compound, case, theory, restoring force on the oxygen atom at t = 57.24 fs [eV/Å]
SiO2 in the α-cristobalite phase with 4.9 F atoms per nm² on its (101) facet, "recoil ejection of O from the surface, kick 25° from the outward normal at a random open azimuth to the O atom, which has 2 O-Si bonds to the surface and lies 1.42 Å below the highest atom, 1.63 nm² cell at 0 K, one trajectory after a recoil of 14.03 eV", r2SCAN molecular dynamics, 0.21